| Compound | Symmetry | Functional | N(E) within ~0.4 eV of E_F [states/eV per atom] |
|---|---|---|---|
| K1 Ni2 Te2 | Fmmm, no. 69 | MS1 | 0.973 |